First-principles data

* an O vacancy holding one H in amorphous InGaZnO4 of low density (5.53 g/cm³): HSE06 (remark: a learned potential made the glass; not checked against measurements) standard deviation over sites of the reaction energy per H of filling the vacancy from H2 gas (charge 0 when empty and +1 when filled, Fermi level at the conduction band minimum) 0.41 eV, standard deviation over sites of the reaction energy per H of filling the vacancy from H2 gas (charge +2 when empty and +1 when filled, Fermi level at the conduction band minimum) 0.43 eV